First-principles data

The (1 0 0) facet of LaTl$_{5}$Te$_{4}$ (C2/m) (film 9.9 angstroms in thickness) was studied in HSE06, where its surface energy σ equals 0.06 J/m2.

Within EAM (force field), Ni$_{6}$Co$_{5}$Al (Immm) is found to have an incompressibility of 159 GPa.

Within HSE06, Ir$_{8}$Mg$_{5}$CdSi$_{2}$ (Amm2) is found to have a mean atomic volume of 14.2 Å³ per atom.

Within optB88-vdW, Rh$_{2}$PdZn$_{3}$ (P4/mmm) is found to have a DOS near E$_{F}$ (about ±0.4 eV) of 0.527 states/eV per atom.

The (10$\bar{1}$0) facet of In$_{2}$AlAs$_{3}$ (P6$_{3}$mc) (film 10.9 angstroms in thickness) was studied in HSE06, where its surface energy σ equals 0.50 J/m2.

Within PBEsol, a neutral tin-on-silicon antisite defect (Sn$_\text{Si}$) (next to 3 Si and 1 Sn) in Si$_{5}$C$_{2}$Sn$_{3}$ (Cm) (30-atom supercell, elemental reference states) is found to have an E$_{f}$ of 0.26 eV.

Within AM05, lead on the antimony site (Pb$_\text{Sb}$) in Ni$_{3}$Sb (Pm$\bar{3}$n) (on 1 of 8 sublattice sites) (remark: doubtful: it includes the strain energy of another functional's geometry) is found to have an energy of substitution of 1.53 eV.

Ga substituting for Pd in TaPd (P4/nmm) (1 in 16) was studied in HSE06, where its DOS near E$_{F}$ (about ±0.4 eV) equals 0.446 states/eV per atom.